First-principles data

BiCo2AuO4 [No. 12], under biaxial strain of -3% in the (001) plane, other dimensions fixed
functional: PBEsol
remark: doubtful
elastic strain energy: 28.55 meV per atom

IrO2 [P42/mnm], -1% uniaxial strain along [001]
functional: PET-OMAD-S (machine-learned potential)
elastic strain energy: 1.438 meV per atom
stress along the uniaxial loading direction (positive for tension): -4.559 GPa

barium calcium tungsten oxide (Ba2CaWO6) [No. 87], +1.2% (110) biaxial strain
functional: PBE
elastic strain energy: 3.257 meV per atom
avg. in-plane stress (+ = tension): 2.794 GPa

AlGa2As3 [No. 44], -0.8% (001) biaxial strain
functional: GFN1-xTB (tight binding)
elastic strain energy: 0.791 meV per atom
avg. in-plane stress (+ = tension): -0.694 GPa

NbVO4 [No. 65], +2.4% (001) biaxial strain
functional: MACE-MPA-0 (machine-learned potential)
elastic strain energy: 10.19 meV per atom
avg. in-plane stress (+ = tension): 5.794 GPa

Ge4SSe2Te [Pm], +1.5% uniaxial strain along [100], other dimensions held
functional: r2SCAN+rVV10
elastic strain energy: 0.431 meV per atom
stress along the uniaxial loading direction (positive for tension): 0.505 GPa

GeSiO4 [Cmmm], +2% uniaxial strain along [010]
functional: PET-OMat-S (machine-learned potential)
elastic strain energy: 4.387 meV per atom
stress along the uniaxial loading direction (positive for tension): 7.724 GPa

SrPd2As2 [I4/mmm], +3% biaxial strain in the (001) plane
functional: PET-OMat-S (machine-learned potential)
elastic strain energy: 10.69 meV per atom
avg. in-plane stress (+ = tension): 2.605 GPa

Mg3CTe [Pm-3m], -0.8% biaxial strain in the (001) plane
functional: PBEsol
elastic strain energy: 1.078 meV per atom
avg. in-plane stress (+ = tension): -1.216 GPa

NiCu7 [Fm-3m], +1% biaxial strain in the (001) plane
functional: PET-OMat-S (machine-learned potential)
elastic strain energy: 0.907 meV per atom
avg. in-plane stress (+ = tension): 1.221 GPa

Gd2CuO4 [I4/mmm], +3% biaxial strain in the (001) plane, other dimensions held
functional: MACE-MPA-0 (machine-learned potential)
elastic strain energy: 28.16 meV per atom
avg. in-plane stress (+ = tension): 10.79 GPa

Bi2Sn4Cu5Au [No. 8], -1.5% (001) biaxial strain
functional: PBEsol
remark: doubtful
elastic strain energy: 4.746 meV per atom

vanadium monoboride (VB) [No. 225], uniaxially strained by -2.25% along [110]
functional: r2SCAN
remark: doubtful: it includes the strain energy of another functional's geometry
elastic strain energy: 11.14 meV per atom

Ti2ZrBa3O9 [No. 25], uniaxially strained by -1.6% along [010]
functional: rigid-ion Morse (force field)
remark: doubtful
elastic strain energy: 2.459 meV per atom
stress along the uniaxial loading direction (positive for tension): -3.719 GPa

Cd3Hg2S2Te3 [Cm], +3% biaxial strain in the (001) plane, other dimensions held
functional: Stillinger-Weber (force field)
elastic strain energy: 17.98 meV per atom
avg. in-plane stress (+ = tension): 3.044 GPa

Co6MoAl [No. 187], -1.6% (11-20) biaxial strain
functional: EAM (force field)
elastic strain energy: 2.409 meV per atom
avg. in-plane stress (+ = tension): -1.812 GPa